Computed values

Task: estimate the r²SCAN result for Cs2Al2O3F2 in C2/m.
Answer: effective mass of holes in the b direction 3.2 m₀ and hole effective mass along the a axis 5.6 m₀

Task: estimate the r2SCAN+rVV10 result for Na5SbS4Cl2 in Amm2.
Answer: effective mass of holes in the b direction 1.1 m₀, hole effective mass along [001] 2.9 m₀ and hole effective mass along the a axis 22 m₀

Task: estimate the r2SCAN+U result for NaCr(SO4)2 in P-3.
Answer: mh* (ab plane) 9.6 m₀ and hole effective mass along [001] 9.5 m₀

Q: What does r²SCAN give for LaCm(PO4)2 in I-4m2?
A: The mh* (ab plane) is 24 m₀ and the hole effective mass along [001] is 5.5 m₀.

Q: What does r2SCAN+rVV10 give for ScUCl6 in C2/m?
A: The effective hole mass mh parallel to [101] is 15 m₀.

Q: What does r2SCAN+rVV10 give for Ba2LaPaS6 in P21/c?
A: The effective mass of holes at 17° to the bc-plane normal is 2.8 m₀, the effective mass of holes in the b direction is 2.9 m₀ and the effective hole mass along a direction tilted 17° from the c axis is 5.5 m₀.

Task: estimate the r2SCAN+U result for Fr2TlCoF6 in Immm.
Answer: hole effective mass along [001] 0.80 m₀, effective mass of holes in the b direction 1.2 m₀ and hole effective mass along the a axis 1.3 m₀

Q: What does r2SCAN+U give for Gd2V2O7 in P-1?
A: The effective hole mass along a direction tilted 4° from the c axis is 4.9 m₀, the effective mass of holes at 9° to the bc-plane normal is 12 m₀ and the hole mass 6° off the (010) normal is 17 m₀.

Q: What does r2SCAN+rVV10 give for Sr8Bi4H2O in I4/mmm?
A: The mh* (ab plane) is 0.43 m₀ and the hole effective mass along [001] is 4.1 m₀.

Q: What does r2SCAN+rVV10 give for RbZnPuTe3 in Cmcm?
A: The hole effective mass along [001] is 0.22 m₀, the hole effective mass along the a axis is 1.0 m₀ and the effective mass of holes in the b direction is 2.1 m₀.

Task: estimate the r2SCAN+rVV10 result for RbAs4O6I in P6/mmm.
Answer: mh* (ab plane) 0.67 m₀ and hole effective mass along [001] 5.6 m₀

Q: What does r²SCAN give for CaNb2N4 in Cmcm?
A: The hole effective mass along the a axis is 0.42 m₀, the hole effective mass along [001] is 0.51 m₀ and the effective mass of holes in the b direction is 0.91 m₀.

Task: estimate the r2SCAN+rVV10 result for Li3Mg5GeBi3 in R3m.
Answer: mh* (ab plane) 0.33 m₀ and hole effective mass along [001] 0.77 m₀

Task: estimate the r2SCAN+rVV10 result for CH8BN in Pnma.
Answer: effective mass of holes in the b direction 1.1 m₀, hole effective mass along [001] 8.8 m₀ and hole effective mass along the a axis 8.9 m₀

Q: What does r2SCAN+rVV10 give for TlLaP2S6 in P21/c?
A: The hole effective mass at 2 degrees from the crystallographic a direction is 1.8 m₀, the effective mass of holes in the b direction is 2.8 m₀ and the hole effective mass at 2° from the c* axis is 3.4 m₀.

Task: estimate the r2SCAN+U result for NiH2F6 in C2/c.
Answer: effective mass of holes in the b direction 16 m₀, hole effective mass at 9 degrees from the crystallographic a direction 18 m₀ and hole effective mass at 9° from the c* axis 36 m₀

Task: estimate the r2SCAN+rVV10 result for BaBiSe3 in C2/m.
Answer: effective mass of holes in the b direction 0.18 m₀, effective hole mass along a direction tilted 9° from the c axis 1.0 m₀ and effective mass of holes at 9° to the bc-plane normal 1.3 m₀

Q: What does r²SCAN give for BaSmCuS3 in Cmcm?
A: The hole effective mass along the a axis is 0.62 m₀, the hole effective mass along [001] is 1.5 m₀ and the effective mass of holes in the b direction is 2.0 m₀.

Q: What does r2SCAN+rVV10 give for RaIn2Te4 in I422?
A: The mh* (ab plane) is 1.4 m₀ and the hole effective mass along [001] is 0.40 m₀.

Q: What does r²SCAN give for AgTaMoO6 in P-31c?
A: The mh* (ab plane) is 1.4 m₀ and the hole effective mass along [001] is 0.77 m₀.

Q: What does r2SCAN+rVV10 give for InF in Aem2?
A: The effective mass of holes in the b direction is 0.28 m₀, the hole effective mass along the a axis is 1.5 m₀ and the hole effective mass along [001] is 2.0 m₀.

Task: estimate the r2SCAN+rVV10 result for KSrAsCl6 in P312.
Answer: mh* (ab plane) 7.9 m₀ and hole effective mass along [001] 2.8 m₀

Task: estimate the r²SCAN result for CeTeO5 in C2/c.
Answer: effective mass of holes normal to the (100) plane 1.4 m₀, effective mass of holes in the b direction 2.5 m₀ and hole effective mass along [001] 3.7 m₀

Task: estimate the r²SCAN result for RaBe2P2 in I4/mmm.
Answer: mh* (ab plane) 0.34 m₀ and hole effective mass along [001] 1.1 m₀